DFT results

WC gives Sc<sub>2</sub>TaNbO<sub>8</sub> (space group P-1, #2) (remark: doubtful: it includes the strain energy of another functional's geometry) an energy of mixing from ScTaO4 and ScNbO4 in the P21/c structure of 0.128 meV/atom.